Computed values

r2SCAN+rVV10 gives the reaction Si-N + H2 → Si-H + H-N of one molecule with one Si-N bond in SiBCN (amorphous, 8 at% H, model formula Si28B24N54C8H10) (minimum over the sampled bonds of this type) (remark: this method missed its lab check on reaction energies; the glass is a bond-switching model; this glass's gap and easiest reactions may be those of defects) a reaction energy relative to the gas-phase molecule and the pristine glass (negative = exothermic) of -1.77 eV. transition-state theory on r2SCAN+rVV10 gives the reaction MoCl5 → MoCl4* + Cl* at a full inhibitor layer of acetylacetone (enol) (bound by Hacac → C5H7O2* + ½ H2; 2.4 per nm²), less one molecule per cell, on clean platinum (111) surface (1.67 nm² supercell, gas pressure 10 Pa) (remark: not checked against measurements; the product can fall back, so it assumes a further step that takes 1 s; with estimated vibrations) a log10 of net reaction events per site per second at 250 °C, disregarding competing reactions of -0.4, a log10 of net reaction events per site per second at 400 °C, disregarding competing reactions of -0.2 and a log10 of net reaction events per site per second at 550 °C, disregarding competing reactions of 0.0. r2SCAN+rVV10//rev-vdW-DF2 gives AlClI2* dissociation to AlClI* + I* on the Al3Sc(111) surface exposing both Al and Sc (remark: this method puts whole depositions too far uphill) a ΔrE for separately adsorbed species of -0.18 eV. HSE06 (partly with r2SCAN force constants) + T-matrix and Boltzmann transport predicts that carbon at the boron position (C_B) in BN in F-43m (neutral charge state with 1 unpaired electron) (remark: the same calculation in r2SCAN missed its lab check; leaves out scattering by the defect's spin or reorientation) has a phonon thermal conductivity at 300 K and a defect density of 1 × 10¹⁷ cm⁻³ of 904 W/mK, a phonon heat conductivity for 1 × 10¹⁸ defects per cubic centimetre at 300 K of 900 W/mK, a lattice thermal conductivity (LTC) with 1 × 10^19 defects/cm^3 at T = 300 K of 859 W/mK, a lattice thermal conductivity (LTC) with 1 × 10^20 defects/cm^3 at T = 300 K of 640 W/mK and a κL at 300 K with 1 × 10²¹ defects/cm³ of 310 W/mK. RPBE//rev-vdW-DF2 gives the migration of the cyclo[CCHCHCHCH] ligand from Ir(cyclo[CCHCHCHCH])(cod)* onto the Ir(111) surface, leaving Ir(cod)* (cod: 1,5-cyclooctadiene) (remark: the saddle has no imaginary mode on a rigid slab) a reaction barrier measured from the adsorbed reactant of 0.46 eV. r2SCAN+rVV10 predicts that the reaction OH* + EtSH → SEt* + H2O (surface group's replacement) on OH-covered bixbyite Y2O3(111), bridging OH site density 3.1 per nm² (1.94 nm² surface cell) has a ZPE contribution to the adsorption energy of the precursor state before reaction of 0.01 eV. transition-state theory on optB88-vdW//r2SCAN+rVV10 gives HfCl4 adsorbed on a full inhibitor layer of iodoethane (bound by EtI → C2H5* + I*; 2.7 per nm²) on clean copper (111) surface (1.48 nm² supercell, gas pressure 10 Pa) (remark: not checked against measurements; the inhibitors move aside, over an unknown barrier; with estimated vibrations) a common logarithm of the fraction of sites occupied by the intact molecule at equilibrium at 250 °C, disregarding reactions of -8.4. DFT-PBEsol gives the band of the Si-O stretch of O bonded to Ru and Si (one mode per cell) at the reacting site after the step O-H* + Ru(EtCp)(dmpd) → O-Ru(EtCp)* + Hdmpd (dmpd = 2,4-dimethylpentadienyl) on α-cristobalite SiO2(101) with 4.9 single silanols per nm² (1.6 nm² cell) (remark: such values missed their lab check in r2SCAN+rVV10; the product may have lower forms) a harmonic frequency ω of 988 cm^-1. rev-vdW-DF2//r2SCAN+rVV10 predicts that the reaction SiH2Cl* + H* → SiH2* + HCl(g) (elimination from an adsorbed fragment; the group's Cl leaves with the other site's H, and its Si atom bonds to that site) at two neighbouring rebonded atoms at a step's foot (Si-SiH2Cl and Si-H) on otherwise H-covered Si(001)-2×1 with rebonded SB steps (4.73 nm² cell) (remark: not checked against measurements) has a forward activation energy of 2.62 eV and a reverse activation barrier measured from the adsorbed final state of 0.90 eV. HISS gives F occupying the oxygen site in amorphous 1:3:2 In-Ga-Zn oxide (O site originally coordinated by Ga (1.85 Å) and two In (2.09 and 2.09 Å)) (remark: a learned potential made the glass; not checked against measurements; one site in one model) a (+/−) thermodynamic transition level below the conduction band edge of 0.00 eV. DFT (r2SCAN) gives a Zn atom (bonded to 5 O; 3.47 Å from the defect) at an O vacancy holding one H (charge +1; as H on metal; the missing O was bonded to 1 In, 1 Ga and 1 Zn; nearest metals Ga at 1.6 Å, Zn at 2.0 Å, In at 2.4 Å, Zn at 3.5 Å and Zn at 3.7 Å) in amorphous phase of In-Ga-Zn-O with 2:1:2 cation stoichiometry (remark: not checked against measurements; a learned potential made the glass; without the cell's charged background, about 0.2 eV higher per unit of positive charge; with the core hole its sign may differ) an initial-state Zn 1s binding energy relative to the average for zinc in the defect-free film of -0.05 eV and an initial-state contribution to the Zn 1s binding energy shift, referenced to the same atom with no defect present of -0.02 eV. RPBE//rev-vdW-DF2 gives the reaction SiIOH* → SiOH* + I* on Ru/Si-terminated CsCl-type RuSi(110) a reaction barrier measured from the adsorbed reactant of 0.14 eV. r2SCAN ΔSCF on r2SCAN+rVV10 geometries predicts that a Cl atom (in AlClH2N; bonded to Al; accepting 2 H bonds from N) of the adsorbed product of the step N-AlMeCl* + NH3 → N-AlCl(NH2)* + CH4 (earlier: AlMe2Cl monomer binds at N-H and loses Me as CH4) on AlN(10-10) with 1 ML of NH2 on Al and 1 ML of H on N (1 ML = one per top-layer atom of that element) (coverage = 1.08/nm2) (remark: not checked against measurements; the product may have lower forms) has a core-level Cl 2p3/2 binding-energy shift (relative to Cl bonded to Al in gaseous AlMe2Cl) of -1.99 eV, an initial-state part of the Cl 2p3/2 shift (relative to Cl bonded to Al in gaseous AlMe2Cl) of -0.69 eV and a final-state (screening) part of the Cl 2p3/2 shift (relative to Cl bonded to Al in gaseous AlMe2Cl) of -1.30 eV. ωB97X-D3(BJ) gives an intermediate of the gas-phase insertion ScCl3 + SiF2 → Sc(SiClF2)Cl2 (singlet, with both the old and the new bonds) a S − ΣS(free reactants) at 298 K, 1 bar of -154.6 J/(mol K), a Sc–F bond length for the shorter additional bond between the two reactants of 2.15 angstrom, a Mayer bond order of the shorter additional Sc-F bond between the two reactants of 0.29, a length of the longer additional bond between the reactants (Sc-F) of 2.42 angstrom, a bond order (Mayer) of the longer extra scandium–fluorine bond joining the two reactants of 0.17 and a total Hirshfeld charge of the reactant 1 fragment of -0.02 e. r2SCAN + T-matrix and Boltzmann transport gives tantalum at the silicon position (Ta_Si) in 3C-SiC (N_defect = 1e20 cm^-3, charge state +1, free-carrier scattering omitted) (remark: this method missed its lab check on dopants that give free carriers; the defect's scattering is probably a little low) a lattice thermal conductivity κL at 300 K including only the force-constant perturbation of the defect of 333 W/mK. r2SCAN+rVV10 gives the reaction H* + H* → H2(g) (recombinative desorption) at two top atoms that surface each other across a trough (Ge-H and Ge-H) on hydrogen-covered germanium (110) surface (1.36 nm² surface cell) a d(H–H) at the TS (bond formed) of 0.77 angstrom, a TS bond length of the shorter of the two Ge–H bonds that are cleaved of 2.51 angstrom, a TS bond length of the longer of the two Ge–H bonds that are cleaved of 2.51 angstrom and a lower bound on the TS imaginary frequency of 222 cm^-1. scalar-relativistic PBE0 predicts that a single gas-phase pair of neutral Cl and Ar atoms (most stable electronic state found, E = 0 for the dissociated atoms) (remark: not checked against measurements) has a two-body interaction energy at 0.15 Å separation of 10760.7 eV, a two-body interaction energy at 0.2 Å separation of 6180.4 eV, a two-body interaction energy at 0.25 Å separation of 3927.6 eV, a two-body interaction energy at 0.3 Å separation of 2720.6 eV, a two-body interaction energy at 0.35 Å separation of 1894.3 eV and a two-body interaction energy at 0.4 Å separation of 1344.0 eV. rev-vdW-DF2 gives CHCCHCC* on Al/Co-terminated CoAl(110) (remark: this method missed its lab check) a ΔEf [CH4(g)/H2(g) reference] of 5.97 eV. hybrid DFT (HSE06) gives arsenic at the nitrogen position (As_N) in InAl7N8 in Cm (ordered compound, not a random alloy, Wyckoff site 2a, 4 × Al at d_avg = 1.94 Å, Δμi = 0 for every element i (relative to the pure element)) (remark: an unsure finite-size correction; not checked against measurements) a formation energy at the VBM for charge state +6 of 1.85 eV. rev-vdW-DF2 predicts that Ta(HCl)(NH)/ε-TaN(10-11) (N-terminated surface) (remark: some starts fell apart, so it may be short-lived) has a r(N–H) within the adsorbate of 1.02 angstrom. PBEsol on HSE06 geometries predicts that a Si vacancy (charge 0; 6.7 Å into the Si from the interface; nearest its centre are Si at 2.0 Å, Si at 2.0 Å and Si at 2.1 Å) in a stack of SiO2 on Si(110) (remark: atoms' shifts narrowly missed their lab check; one small model of the interface) has an initial-state ΔBE(Si 2p) due to the defect (single atom, lower ΔBE of 2 site types 2.0 Å from defect center) of 0.41 eV, a defect-induced initial-state Si 2p binding-energy shift for one atom 2.0 Å from the defect center (higher-valued of 2 site types at that distance) of 0.61 eV, an average initial-state Si 2p BE shift due to the defect for 2 atoms 2.1 Å from its center of 0.42 eV, an initial-state ΔBE(Si 2p) due to the defect (single atom, lower ΔBE of 2 site types 3.5 Å from defect center) of 0.21 eV, an initial-state contribution to the defect-induced Si 2p binding-energy shift ΔEB, averaged over 2 atoms 3.5 Å from the defect center (algebraically higher of 2 distinct shifts at that distance) of 0.28 eV and a defect-induced initial-state Si 2p CLS of a single atom at 3.6 Å from the centre of the defect of 0.25 eV. rev-vdW-DF2 gives NH3(a) + Cl(a) → NH2(a) + HCl(a) on RuAl(100) (Al-terminated) (remark: not checked against measurements) a ΔrE for separately adsorbed species of 1.45 eV. r2SCAN+rVV10//rev-vdW-DF2 predicts that the reaction SiHI* → SiH* + I* on Si-terminated tetragonal MoSi2(112) (remark: not checked against measurements; the surface itself rearranges) has a ΔrE for separately adsorbed species of -0.40 eV. DFT (r2SCAN) predicts that the fcc Cu(111) / D513 Pd2Al3(11-20) junction (written bottom/top, 20:3 surface unit cells matched, mismatch strain up to 1.1%, each crystal twisted by 13° from the previous one (close-packed rows)) (remark: an idealized interface) has an interlayer distance, lower Cu to upper Pd2Al3 of 2.20 angstrom, a d_min(Cu–Al) across the lower Cu/upper Pd2Al3 interface of 2.40 angstrom and a d_min(Cu–Pd) across the lower Cu/upper Pd2Al3 interface of 2.52 angstrom. RPBE//rev-vdW-DF2 predicts that a C6H5C2H5 adlayer on Ru(0001) (1.59 nm² cell, PhEt: ethylbenzene) (remark: not checked against measurements; a forced packing, past saturation) has an E_ads per adsorbate at 3.1 nm⁻² (average, negative = bound) of 1.11 eV. optB88-vdW//rev-vdW-DF2 predicts that the reaction AlH2(Cp)* → AlH(Cp)* + H* on Al/Rh-terminated RhAl(110) (remark: the same calculation in rev-vdW-DF2 missed its lab check) has a reaction barrier measured from the adsorbed reactant of 0.07 eV and an Ea,app (from the gas-phase reactant) of -2.96 eV. r2SCAN-D4//ωB97X-D3(BJ) gives gaseous Mo(OH)4 (name: tetrahydroxomolybdenum) (remark: not checked against measurements) a vertical IP of 7.62 eV and an AIE of 6.84 eV. r2SCAN with HSE06 band edges + a hydrogenic model with r2SCAN's band mass gives As on Sn's site in rutile SnO2 in P42/mnm (in the growth that favours it most, with chemical potentials relative to the elements of -1.23 eV for As and -3.03 eV for Sn) (remark: not checked against measurements) a formation energy at the VBM for charge state 0 of 1.12 eV. r2SCAN+rVV10 predicts that an Al atom (bonded to 2 C and Cl, and to O of the surface) of intact adsorbed AlMe2Cl on hydroxylated monoclinic HfO2(-111), with 2.3 terminal OH and 2.3 bridging OH per nm² (coverage 0.76 per nm²) has a smallest bonded Al–C distance of 1.95 angstrom, a d_max(Al–C) of 1.98 angstrom, a bond length d(Al-Cl) of 2.27 angstrom, an Al(adsorbate)-O(surface) bond distance of 1.82 angstrom and a height along the surface normal, measured from the adsorbate-free slab's topmost heavy atom of 1.3 angstrom. r2SCAN with a full core hole predicts that an O atom (neighbours Ga at 1.84 Å (which has 3 O), Zn at 1.95 Å (5 O), Zn at 1.98 Å (5 O); 2.53 Å from the defect) at an O vacancy (charge 0; the missing O was bonded to 1 In, 1 Ga and 2 Zn; nearest metals Ga at 1.5 Å, Zn at 1.7 Å, In at 2.3 Å, Zn at 2.6 Å and Zn at 3.3 Å) in glassy InGaZnO4 (spectrum broadened by 1 eV, photon energies calibrated using the experimental ZnO peak) (remark: such values missed their lab check; a learned potential made the glass) has an O K-edge XAS peak position (5th of 5 peaks) of 546.6 eV. r2SCAN+rVV10 gives tetraisopropoxohafnium adsorbed on a full inhibitor layer of acetic acid (bound by AcOH + NH2* → C2H3O2* + NH3; 4.3 per nm²), less one molecule per cell, on amorphous Si3N4, surface groups: 4.3 NH2/nm² + 4.3 NH/nm² (1.16 nm² supercell) (remark: crowded by its periodic images; one patch of a glass that a learned potential made; the slab has a lower form) a shortest Hf–O distance between the molecule and an inhibitor (Hf in the molecule, O in the inhibitor) of 2.33 angstrom, a vertical position of the precursor's Hf atom relative to the topmost non-hydrogen atom of the unperturbed layer, positive above of 0.8 angstrom and a net Bader charge of the adsorbed molecule of 0.00 e. rev-vdW-DF2 predicts that the band of the antisymmetric Ga-N stretch of NH bonded to three Ga (mixed with the skeletal bend at NH bonded to three Ga; 2 modes per cell) at the reacting site after the step H2O(g) → OH* + H* (at two bonded surface atoms (bare Ga and bare N)) on clean GaN(10-10) (cell area 1.3 nm²) (remark: not checked against measurements; the product may have lower forms; less sure, as it couples to atoms that were held) has an infrared band strength per cell for out-of-plane polarisation of 0.5 km/mol.